r2SCAN predicts that La2MnC2 (C2/m) has a relative change in magnetic moment per unit volumetric strain, (dM/M)/(dV/V) of 4.48 and a hydrostatic bulk modulus of 77.1 GPa.

r2SCAN gives tetragonal Rh-Pd-Pt compound Rh<sub>4</sub>PdPt<sub>5</sub> (P4/mmm) a relative change in magnetic moment per unit volumetric strain, (dM/M)/(dV/V) of 7.13 and a hydrostatic bulk modulus of 242 GPa.

r2SCAN gives TaMoFe4 (P-3m1) a relative change in magnetic moment per unit volumetric strain, (dM/M)/(dV/V) of 1.12 and a hydrostatic bulk modulus of 197 GPa.

r2SCAN gives YMgNiZn (F-43m) a relative change in magnetic moment per unit volumetric strain, (dM/M)/(dV/V) of 5.48 and a hydrostatic bulk modulus of 75.4 GPa.

r2SCAN gives monoclinic chromium rhodium arsenide (CrRh<sub>3</sub>As<sub>4</sub>) (Pm) a relative change in magnetic moment per unit volumetric strain, (dM/M)/(dV/V) of 2.00 and a hydrostatic bulk modulus of 141 GPa.

r2SCAN predicts that FeB-type CuEu has a relative change in magnetic moment per unit volumetric strain, (dM/M)/(dV/V) of 0.00 and a hydrostatic bulk modulus of 37.2 GPa.

r2SCAN predicts that Sr2CaNbO6 (P21/c) has a relative change in magnetic moment per unit volumetric strain, (dM/M)/(dV/V) of 0.24 and a hydrostatic bulk modulus of 116 GPa.

r2SCAN gives orthorhombic Sc-Fe-Ag compound Sc<sub>8</sub>Fe<sub>2</sub>Ag (Imm2) a relative change in magnetic moment per unit volumetric strain, (dM/M)/(dV/V) of 1.29 and a hydrostatic bulk modulus of 65.6 GPa.

r2SCAN+U gives Cu3ZnFe4O12 (Im-3) a relative change in magnetic moment per unit volumetric strain, (dM/M)/(dV/V) of 0.20 and a hydrostatic bulk modulus of 204 GPa.

r2SCAN predicts that Y4Fe3C5 (C2/m) has a relative change in magnetic moment per unit volumetric strain, (dM/M)/(dV/V) of 1.31 and a hydrostatic bulk modulus of 110 GPa.

r2SCAN predicts that tetragonal nickel copper germanide (Ni<sub>12</sub>CuGe<sub>3</sub>) (P4/mmm) has a relative change in magnetic moment per unit volumetric strain, (dM/M)/(dV/V) of 1.50 and a hydrostatic bulk modulus of 210 GPa.

r2SCAN gives hexagonal manganese rhodium germanide (MnRhGe) (P-62m) a relative change in magnetic moment per unit volumetric strain, (dM/M)/(dV/V) of 0.32 and a hydrostatic bulk modulus of 159 GPa.

r2SCAN+rVV10 gives AgTi4Te8 (F-43m) a relative change in magnetic moment per unit volumetric strain, (dM/M)/(dV/V) of 0.28 and a hydrostatic bulk modulus of 45.1 GPa.

r2SCAN predicts that Ba6Pd2O (C2/c) has a relative change in magnetic moment per unit volumetric strain, (dM/M)/(dV/V) of -0.67 and a hydrostatic bulk modulus of 15.3 GPa.

r2SCAN gives HfZrCu2 (P4/mmm) a relative change in magnetic moment per unit volumetric strain, (dM/M)/(dV/V) of 0.15 and a hydrostatic bulk modulus of 129 GPa.

r2SCAN gives marcasite-type cobalt ditelluride a relative change in magnetic moment per unit volumetric strain, (dM/M)/(dV/V) of 1.34 and a hydrostatic bulk modulus of 74.5 GPa.

r2SCAN gives tetragonal Zr-Fe-Rh-Zn compound ZrFeRh<sub>4</sub>Zn<sub>2</sub> (P4/mmm) a relative change in magnetic moment per unit volumetric strain, (dM/M)/(dV/V) of 0.44 and a hydrostatic bulk modulus of 199 GPa.

r2SCAN gives tetragonal hafnium titanium indium carbide (Hf<sub>2</sub>TiInC) (P4/mmm) a relative change in magnetic moment per unit volumetric strain, (dM/M)/(dV/V) of 2.82 and a hydrostatic bulk modulus of 150 GPa.

r2SCAN gives tetragonal Mn-Pd-Al compound MnPd<sub>4</sub>Al<sub>5</sub> (P4/mmm) a relative change in magnetic moment per unit volumetric strain, (dM/M)/(dV/V) of 1.24 and a hydrostatic bulk modulus of 146 GPa.

r2SCAN gives tetragonal Mg-Zr-Mn compound MgZr<sub>3</sub>Mn<sub>2</sub> (P4/mmm) a relative change in magnetic moment per unit volumetric strain, (dM/M)/(dV/V) of 0.89 and a hydrostatic bulk modulus of 74.2 GPa.

r2SCAN predicts that orthorhombic vanadium chromium phosphide (VCrP<sub>2</sub>) (Pmc2<sub>1</sub>) has a relative change in magnetic moment per unit volumetric strain, (dM/M)/(dV/V) of 1.52 and a hydrostatic bulk modulus of 102 GPa.

r2SCAN predicts that orthorhombic V-Cr-Ru compound VCrRu (Amm2) has a relative change in magnetic moment per unit volumetric strain, (dM/M)/(dV/V) of 3.32 and a hydrostatic bulk modulus of 188 GPa.

r2SCAN gives orthorhombic barium iridium oxide (BaIrO<sub>2</sub>) (Cmcm) a relative change in magnetic moment per unit volumetric strain, (dM/M)/(dV/V) of 0.92 and a hydrostatic bulk modulus of 85.2 GPa.

r2SCAN gives cubic Eu-Ni-Ga compound Eu<sub>3</sub>Ni<sub>4</sub>Ga<sub>4</sub> (I-43m) a relative change in magnetic moment per unit volumetric strain, (dM/M)/(dV/V) of 0.03 and a hydrostatic bulk modulus of 85.2 GPa.

r2SCAN gives tetragonal BiGe<sub>2</sub>La<sub>5</sub> (I4/mcm) a relative change in magnetic moment per unit volumetric strain, (dM/M)/(dV/V) of 1.20 and a hydrostatic bulk modulus of 47.2 GPa.

r2SCAN predicts that tetragonal Ti-Ta-Zn compound Ti<sub>2</sub>TaZn<sub>3</sub> (P4/mmm) has a relative change in magnetic moment per unit volumetric strain, (dM/M)/(dV/V) of 0.95 and a hydrostatic bulk modulus of 132 GPa.

r2SCAN gives tetragonal Ni-Ga-Al compound Ni<sub>9</sub>GaAl<sub>2</sub> (P4/mmm) a relative change in magnetic moment per unit volumetric strain, (dM/M)/(dV/V) of 0.95 and a hydrostatic bulk modulus of 203 GPa.

r2SCAN predicts that tetragonal Mg-Mn-Pd compound MgMn<sub>2</sub>Pd<sub>5</sub> (I4/mmm) has a relative change in magnetic moment per unit volumetric strain, (dM/M)/(dV/V) of 0.35 and a hydrostatic bulk modulus of 139 GPa.

r2SCAN+rVV10 gives orthorhombic lanthanum iron carbide (La<sub>2</sub>FeC) (Immm) a relative change in magnetic moment per unit volumetric strain, (dM/M)/(dV/V) of 0.47 and a hydrostatic bulk modulus of 39.6 GPa.

r2SCAN gives tetragonal Ba<sub>2</sub>Cu<sub>2</sub>LaO<sub>8</sub>V (P4/mmm) a relative change in magnetic moment per unit volumetric strain, (dM/M)/(dV/V) of 0.60 and a hydrostatic bulk modulus of 131 GPa.

r2SCAN predicts that cubic Ni-Pd compound Ni<sub>2</sub>Pd (Fd-3m) has a relative change in magnetic moment per unit volumetric strain, (dM/M)/(dV/V) of 0.53 and a hydrostatic bulk modulus of 197 GPa.

r2SCAN gives hexagonal CoPTeZr<sub>2</sub> (P6<sub>3</sub>/mmc) a relative change in magnetic moment per unit volumetric strain, (dM/M)/(dV/V) of 0.92 and a hydrostatic bulk modulus of 129 GPa.